Calculated properties

Within r2SCAN meta-GGA, AgCaSrSi3 (#69) is found to have a 4d orbital population per Ag atom (occupied states) of 9.8, a centroid of the occupied Ag 4d PDOS (EF = 0) of -5.76 eV, a 3p orbital population per Si atom (occupied states) of 3.5 and a centroid of the occupied Si 3p PDOS (EF = 0) of -3.08 eV.
C16H14O4S2 (#2) was studied in r²SCAN+rVV10, where its 2p orbital population per C atom (occupied states) equals 2.7, its centroid of the occupied C 2p PDOS (E_VBM = 0) equals -4.98 eV, its 1s orbital population per H atom (occupied states) equals 0.7, its centroid of the occupied H 1s PDOS (E_VBM = 0) equals -5.59 eV, its 2p orbital population per O atom (occupied states) equals 4.4 and its centroid of the occupied O 2p PDOS (E_VBM = 0) equals -3.89 eV.